{"formula": "isolated slab with 5 metal-atom layers built from bulk P42/nmc Hf0.5Zr0.5O2 in the (101) orientation", "case": "indexing cell: 3.6 × 3.6 × 5.2 Å, cation order: alternating Hf/Zr planes, H2O coverage: 3 per 45 Å² cell on each face", "xc": "r²SCAN on r²SCAN+rVV10 geometries", "remark": "the same calculation in r2SCAN+rVV10 missed its lab check; it may have no barrier to the lower form; only metastable", "surface energy per unit area (mean of both faces, relative to the crystal and free H2O at 0 K) [J/m²]": -0.1}
{"formula": "freestanding HfO2 membrane with (001) faces and 2 cation layers, derived from the polar oIII polymorph (Pca2_1)", "case": "polar axis [001], adsorbed species: OH⁻ (positive face) and H⁺ (negative face), 1 each per 26 Å²", "xc": "PBEsol on r²SCAN+rVV10 geometries", "remark": "not checked against measurements; it may have no barrier to the lower form; only metastable", "surface energy per unit area (mean of both faces, relative to the crystal and free H2O at 0 K) [J/m²]": 1.1, "energy with respect to the bulk monoclinic (P21/c) phase and isolated H2O at 0 K [meV per cation]": 1000.1}
{"formula": "isolated slab with 4 metal-atom layers built from bulk P42/nmc ZrO2 in the (001) orientation", "case": "H2O adsorbed on both surfaces at 2 per 26 Å² each, indexed to lattice parameters 3.6, 3.6 and 5.2 Å", "xc": "HSE06 on r²SCAN+rVV10 geometries", "remark": "the same calculation in r2SCAN+rVV10 missed its lab check; it may have no barrier to the lower form; only metastable", "surface energy per unit area (mean of both faces, relative to the crystal and free H2O at 0 K) [J/m²]": 0.2, "reaction energy per H2O taken up by the bare film (negative if exothermic) [eV]": -0.876}